Calculated properties

* Al-terminated θ-CuAl2(110) / 4 atomic planes of hcp Ti(0001) / Al-terminated θ-CuAl2(110) junction, listed from the bottom up, matched at 1:3:1 surface cells, strained by up to 3.7%, close-packed rows parallel: LDA + Landauer transport (remark: the same calculation in r2SCAN missed its lab check on sharp joins of pure metals; an idealized interface; its magnetic state is unsure) specific resistance of one spin channel alone (spin up) 6.90 fΩ m², specific resistance of one spin channel alone (spin down) 6.90 fΩ m²
* CF$_2$/C54-TiSi$_2$(001), clean surface, coverage 0.64 per nm², reacted: split into CF (on Si and Ti) and F (on Ti), 1 C-F bond opened: rev-vdW-DF2 (remark: not checked against measurements; the thin slab distorts; the surface is metastable, as it has a lower form; other products may be lower) reactive adsorption energy from the gas (negative if exothermic) -5.24 eV
* loss of one H atom from adsorbed CH$_3$CH$_2$CH$_2$ to the Al/Ir-terminated IrAl(110) surface, leaving CH$_3$CHCH$_2$* and H*: rev-vdW-DF2 (remark: this method missed its lab check) activation barrier from the adsorbed reactant 0.56 eV
* YNiIn [P-62m], r2SCAN structure: LAK product ρλ of resistivity and mean free path (constant mean free path, along a) 18.7 ×10⁻¹⁶ Ω m², product ρλ of resistivity and mean free path (constant mean free path, along c) 8.97 ×10⁻¹⁶ Ω m², product ρλ of resistivity and mean free path (constant mean free path, from the conductivity's mean over directions) 13.7 ×10⁻¹⁶ Ω m²
* β-Si$_3$N$_4$(0001) substrate with reactive-site densities of 6.0 NH$_2$/nm² and 6.0 NH/nm², reaction Hf-N-H* + AlCl3 → Hf-N-AlCl2* + HCl (next cycle's ligand exchange; following N-H* + HfCl4 → N-HfCl3* + HCl and then N-HfCl3* + NH3 → N-HfCl2(NH2)* + HCl and then N-HfCl2(NH2)* + NH3 → N-HfCl(NH2)2* + HCl and then N-HfCl(NH2)2* + NH3 → N-Hf(NH2)3* + HCl; the grafted Hf is bonded to one N and two NH2 of the surface), 1.50 nm² cell: rev-vdW-DF2//r²SCAN+rVV10 (remark: r2SCAN+rVV10 missed its lab check on barriers; the saddle may be that of another motion) activation barrier (from the adsorbed state) 1.11 eV, transition-state energy (relative to the separated reactants) -1.79 eV, reverse barrier (from an intermediate) 0.52 eV, overall barrier (largest rise from any state to a later one, desorption included) 1.51 eV
* gaseous GeCl3(NH2)⁻, doublet, anion of: aminotrichlorogermane: ωB97X-D3(BJ) highest Hirshfeld spin population on one Cl atom 0.20, Hirshfeld spin population on the amido ligand 0.04
* amorphous oxide with a metal composition of In:Ga:Zn = 1:3:2, Ga atom (with a share of the trapped electrons; neighbours O at 1.94, 1.97 and 1.98 Å; nearest metal Zn at 2.46 Å; 1.47 Å from the defect) at an O vacancy (charge 0; the missing O was bonded to 1 In, 1 Ga and 2 Zn; nearest metals Ga at 1.5 Å, Zn at 1.5 Å, Zn at 2.3 Å, In at 2.7 Å and Ga at 3.4 Å): LAK on r²SCAN geometries (remark: such values missed their lab check; a learned potential made the glass) quadrupole coupling C_Q of ⁷¹Ga -27.5 MHz, field-gradient asymmetry η 0.41
* BaCu$_2$Ga [R-3m], r2SCAN structure: LAK mean Fermi velocity 8.00 ×10⁵ m/s
* Mo-substituted ZnO (P63mc, Zn-site dopant fraction 2.78%, dopant concentration 1.2×10²¹ cm⁻³), periodic array of neutral dopants, at the undoped r2SCAN lattice, site symmetry 3m, no spin-orbit coupling: DFT-r2SCAN (remark: not checked against measurements) calculated band gap of the undoped host 1.232 eV
* palladium silicide (Pd$_2$Si) [P-62m], Si randomly substituted for Pd, 5.8 per 100 lattice sites, or 9% of the Pd sites: DFT-PBEsol (remark: many defects may have changed form on relaxing; a cell changed shape, which a film might not allow) density 8.99 g/cm³, volume change from the perfect crystal with as many sites (uncertain by 0.5 points or more) 0.9 %
* SiH2(NHtBu)2 adsorbed on bare Ru(0001), coverage 0.63 per nm², intact: r²SCAN+rVV10 (remark: at best metastable, as a reacted form is lower in r2SCAN+rVV10) shortest bond from adsorbate H to surface Ru 2.03 Å, largest change in C-H bond length on adsorption 0.028 Å, largest change in Si-N bond length on adsorption 0.014 Å
* indium gallium oxide (amorphous, 3 In per 1 Ga), In atom (bonded to 5 O at 2.08 to 2.19 Å), defect-free, quenched sample 1: DFT-r2SCAN (remark: such values missed their lab check, which had only other elements; a learned potential made the glass) quadrupole coupling C_Q of ¹¹⁵In -157 MHz, field-gradient asymmetry η 0.58
* cyclo[CH$_2$CH$_2$CHCHCH] adsorbed on the Ni-terminated (100) surface of δ-Ni$_2$Si (lattice axes b < a < c): RPBE//rev-vdW-DF2 (remark: the same calculation in rev-vdW-DF2 missed its lab check) formation energy (against CH4(g) and H2(g)) 5.57 eV
* Ge–Ge bond-breaking reaction between HF$_2$⁻ and GeH(GeH$_3$)(SiH$_3$)-GeH$_3$, a cluster model for SiGe, in water, 3 further explicit waters, etchant at 1 mol/L, direct path with no adduct: LC-ωPBE-D3(BJ)/SMD//B3LYP-D4 (remark: this method missed its lab check; ωB97M-V's barriers for Ge and SiGe are far above those from measured etch rates) Gibbs energy barrier at 25 °C (largest rise from the reactants or any minimum reached first) 166.7 kJ/mol, log10 of the Eyring rate per bond in s⁻¹ (25 °C, 1 mol/L of etchant) -16.4
* 4H-silicon carbide, Ti$_{\mathrm{Si}}$–H$_{\mathrm{i}}$ pair, 4H polytype, charge +1, Cs symmetry, local vibrational mode: the highest of 2, mainly a stretch of C-H: HSE06 at r²SCAN's lattice (remark: rough, as the stretch pulls hard on its neighbours) harmonic wavenumber 3258 cm-1
* TiAlN$_2$ [I4$_1$/amd], an ordered alloy: RPBE on r²SCAN geometries formation energy -1.14 eV/atom
* Cu$_2$O(100) with a bridging OH density of 5.6 nm⁻², as a model of the native oxide on Cu, reaction C6H6N* + H2 → aniline + H* at a full inhibitor layer of aniline (bound by aniline + OH* → C6H6N* + H2O; 4.2 per nm²), 1.43 nm² cell, gas at 10 Pa: transition-state theory on HSE06-D3(BJ)//r²SCAN+rVV10 (remark: r2SCAN+rVV10 missed its lab check on layers' densities and losses; a higher saddle may lie on the way; a lower path may exist) log10 of the net rate per site in s⁻¹, ignoring competing reactions (150 °C) -16.4, log10 of the net rate per site in s⁻¹, ignoring competing reactions (250 °C) -12.7, log10 of the net rate per site in s⁻¹, ignoring competing reactions (350 °C) -10.1, log10 of the net rate per site in s⁻¹, ignoring competing reactions (450 °C) -8.2
* loss of one H atom from adsorbed CH$_3$CH$_2$CH$_3$ to the Al/Co-terminated CoAl(110) surface, leaving CH$_3$CH$_2$CH$_2$* and H*: rev-vdW-DF2 (remark: not checked against measurements) reaction energy (each species adsorbed separately) -0.23 eV
* [Ru(NH$_2$OH)(H$_2$O)$_5$]²⁺ dissolved in water, octahedral, singlet, ligand bound by 1 amine N, protonated at O on N; ligand, in any protonation state: hydroxylamine: ωB97M-V/SMD//B3LYP-D4 with no outer waters Wiberg bond order from Ru to the ligand's amine N 0.47, lowest Wiberg bond order from Ru to water 0.24, highest Wiberg bond order from Ru to water 0.30
* β-Ga2O3 [C2/m], Cr on Ga's site, on the Ga site with 6 O neighbours at a mean 2.00 Å, net spin 2 μB at charge +1 and 3 μB at charge 0: DFT-HSE06 (remark: such values missed their lab check) relaxation energy (charge +1, from the geometry of charge 0) 0.92 eV, Huang Rhys factor (charge +1, from the geometry of charge 0) 15, effective phonon energy (charge +1, along the +1/0 configuration coordinate) 56 meV, relaxation energy (charge 0, from the geometry of charge +1) 0.97 eV, Huang Rhys factor (charge 0, from the geometry of charge +1) 16, effective phonon energy (charge 0, along the +1/0 configuration coordinate) 56 meV
* gas-phase dissociative electron attachment e⁻ + SiMe(NHMe) → SiMe + NHMe⁻: B2GP-PLYP-D3(BJ)//ωB97X-D3(BJ) (remark: not checked against measurements) thermochemical threshold energy at 0 K 3.92 eV
* sinoite (disilicon dinitride oxide), Cu$_{\mathrm{i}}$: DD-RSH-CAM (remark: a lower state may be missing; the carriers may be the host's own; a charge may not be stable; a further charge may be stable; this method missed its lab check) highest stable charge 3 e
* F on O's site in a stack of monoclinic HfO2(001) between TaC(001) electrodes, 8.9 Å from the electrode's outer plane at interface 1, in the monoclinic HfO2, at a site bonded to 3 Hf, 7.5×10¹³ per cm²: LAK (remark: one site in one model) charge state at the electrode's Fermi level 1 e, number of Bader electrons that the electrode gains from the defect 0.36, Bader charge of the F atom -0.82 e
* non-crystalline HfO$_2$ carrying 6.7 OH per nm² of surface, N atom (bonded to N and O) of intact adsorbed N2O, coverage 0.84 per nm²: r²SCAN on r²SCAN+rVV10 geometries (remark: one small patch, and a learned potential made the glass) Bader charge of N (ground state) -0.02 e